Simulation summary

| Crystal | Symmetry | System | Functional | Remark | Total magnetic moment per atom [μ_B/atom] |
|---|---|---|---|---|---|
| Ga4ZnMnO8 | F-43m, #216 | - | HSE03 | - | 0.36 |
| AlCr2ScO6 | R3, #146 | ε_[0001] = +1.6%, uniaxial | r²SCAN | - | 0.60 |
| Ta2IrCo3Ni2 | Cmmm | - | mBEEF | - | 0.23 |
| MnAgF3 | Pm-3m, #221 | - | LDA (VWN) | - | 0.95 |
| MnRu4Pb3 | I4/mmm | +1.6% biaxial strain in the (001) plane, other dimensions held | GGA-PBEsol | - | 0.00 |
| GaPu | I4/mmm, #139 | - | rMS-RPBEl | - | 2.74 |
| VSr2GeO6 | Fm-3m, #225 | +0.75% shear, axes [001] and [110] | BLYP | - | 0.10 |
| PdF2-type NiF2 | Pa-3 | - | GGA-PBEsol | - | 0.67 |
| D022 Pd3V | - | - | GGA-PBEsol | - | 0.08 |
| Hf4CrN4 | I4/m | - | BLYP | - | 0.04 |
| MnMg7O8 | P4/mmm, #123 | - | HSE | - | 0.31 |
| TaMoCo5Pt | C2 | - | GGA-PBEsol | - | 0.22 |
| VCr2CdO6 | R3, #146 | R3 ordered phase, 100% dissimilar pairs | HSE | - | 0.70 |
| CrAu6In | P4/mmm | spins alternating (110) planes | r²SCAN | - | 0.00 |
| Cd5FeY | P4/mmm, #123 | (110) biaxial strain, ε = +0.8% | GGA-PBEsol | not the ground state | 0.00 |
| Co5Pt2Fe7 | P4/mmm, #123 | - | PBEsol+SOC | - | 2.01 |